Simulation summary

r2SCAN run on BiSBr, atomically thin sheet, +1.5% in-plane biaxial strain finished: calculated smallest direct gap = 2.071 eV
PBE run on CaCdO2 (P4/mmm), (001) in-plane biaxial strain of +1.2% (remark: without LO-TO splitting) finished: top optical phonon = 388 cm-1
HSE06@PBE run on orthorhombic tridymite (SiO2) (C2221) finished: calculated band gap = 7.42 eV; vs measured: SiO2 (amorphous, fused silica): band gap = 9.0 eV (298 K)
r2SCAN run on BaSrTi2O6 (P4/mmm), (110) in-plane biaxial strain of -1% finished: calculated band gap = 2.21 eV; vs measured: Ba0.5Sr0.5TiO3 (alloy, Pm-3m): optical gap = 3.2 eV (film, spin-coated at 8000 rpm on Si, annealed at 850 C, Tauc plot from reflectance)
HSEsol run on Y2InN3 (P-3m1), keeping the Sc2InN3 lattice finished: calculated smallest direct gap = 2.666 eV
SevenNet-0+D3(BJ) (machine-learned potential) run on Lu4P2O3 (P-6m2) (remark: without LO-TO splitting) finished: top optical phonon = 568 cm-1
PBE run on BaMgSe2 (R-3m) finished: hole mass (harmonic mean over directions) = 0.341 m_e, shear modulus (Hill average) = 20.31 GPa, Young's modulus (Hill average) = 52.97 GPa, elastic constant C11 = 65.82 GPa, elastic constant C12 = 35.67 GPa
SevenNet-l3i5 (machine-learned potential) run on LiSrGaP2 (I-4m2), under uniaxial strain of +1% in the [110] direction finished: volume = 20.2 Å³/atom
GW (G₀W₀@PBE) run on 2H-SnS2 finished: calculated smallest direct gap = 2.586 eV; vs measured: smallest direct gap = 2.88 eV (CdI2 type (C6), direct transition, optical absorption)
r2SCAN run on WMo5 (C2/m) finished: lattice constant a = 9.467 Å, lattice constant b = 4.469 Å, lattice constant c = 5.467 Å, density = 11.67 g/cm³, mean distance to the nearest neighbour = 2.732 Å, β of the conventional cell = 125.2 °
rev-vdW-DF2 run on W2Mo2Se3Te5 (P3m1), +2.25% shear deformation between [1-100] and [0001] finished: mean distance to the nearest neighbour = 2.643 Å, shortest distance from Te to its first shell of neighbours = 2.719 Å, longest distance from Te to its first shell of neighbours = 2.733 Å
PBE+U run on Sr2Mn7F18 (P-1) finished: lattice constant a = 7.121 Å, lattice constant b = 7.629 Å, lattice constant c = 7.861 Å
PBEsol run on Mn2PBr (R-3m) (remark: not the ground state) finished: energy of formation = -0.24 eV/atom
PET-OMat-S (machine-learned potential) run on SrBiSbO6 (P312), at a pressure of 20 GPa finished: volume = 13.3 Å³/atom
PET-OMat-S (machine-learned potential) run on ZrTa5C6 (P-3m1) (remark: without LO-TO splitting) finished: top optical phonon = 668 cm-1
MACE-MPA-0 (machine-learned potential) run on Y2ScAlO6 (P4/mmm) (remark: without LO-TO splitting) finished: top optical phonon = 807 cm-1